Simulation summary

At the r²SCAN + SOC level, p-type carriers in KTaB2O6 [Pmn21] shows a Seebeck coefficient at 300 K (doping 1e+18 per cm³) of 716 μV/K, a Seebeck coefficient at 300 K (doping 1e+19 per cm³) of 518 μV/K, a Seebeck coefficient at 300 K (doping 1e+20 per cm³) of 320 μV/K and a Seebeck coefficient at 300 K (doping 1e+21 per cm³) of 128 μV/K. According to r²SCAN + SOC, p-type carriers in Ba3(PO4)2 [R-3m] has a Seebeck coefficient at 300 K (doping 1e+18 per cm³) of 683 μV/K, a Seebeck coefficient at 300 K (doping 1e+19 per cm³) of 486 μV/K, a Seebeck coefficient at 300 K (doping 1e+20 per cm³) of 294 μV/K and a Seebeck coefficient at 300 K (doping 1e+21 per cm³) of 136 μV/K. At the r²SCAN + SOC level, electrons in the conduction band of LaO(NO3) [Pcca] (remark: The electrons are so heavy that they may hop rather than move in bands, which the calculation assumes) shows a Seebeck coefficient at 300 K (doping 1e+18 per cm³) of -776 μV/K, a Seebeck coefficient at 300 K (doping 1e+19 per cm³) of -577 μV/K, a Seebeck coefficient at 300 K (doping 1e+20 per cm³) of -379 μV/K and a Seebeck coefficient at 300 K (doping 1e+21 per cm³) of -181 μV/K. At the HSE06 + SOC level, p-type carriers in MgZn2WN4 [I-42m] shows a Seebeck coefficient at 300 K (doping 1e+18 per cm³) of 591 μV/K, a Seebeck coefficient at 300 K (doping 1e+19 per cm³) of 397 μV/K, a Seebeck coefficient at 300 K (doping 1e+20 per cm³) of 230 μV/K and a Seebeck coefficient at 300 K (doping 1e+21 per cm³) of 107 μV/K.